crystal & space group & case & method & surface energy [J/m2] \\
\hline
Ba$_2$ZnSbP & #11 & (001) slab, Ba termination above Sb & r2SCAN+rVV10 & 0.58 \\
tetragonal TiRh & - & (001) slab, half a plane of Ti termination above Rh & r²SCAN & 2.53 \\
silver manganese phosphate & #2 & (011) slab, 4 O termination above Mn & r2SCAN+U & 0.61 \\
triiron aluminide & #225 & (111) slab, half a plane of Fe termination above Fe and Al & r²SCAN & 2.43 \\